Calculated properties

PtTe in R-3m, V_{Te}[0] defect, 28-atom cell, Pt-rich / rev-vdW-DF2 / defect formation enthalpy ΔH_f: 1.76 eV
CoHfNiSi2 in P4/nmm, (100)-oriented surface, 3.7 Å film / GGA-PBEsol / specific surface energy: 2.41 J/m2
ordered In0.25Ga0.25Al0.5P in P3m1 / GGA-PBE / computed lowest direct band-gap energy E_dir: 1.173 eV
ordered In0.25Ga0.75Sb in P-43m, In_{i}[0] defect, 32-atom cell, from the pure elements / PET-MAD-S 1.6 (machine-learned potential) / defect formation enthalpy ΔH_f: 1.64 eV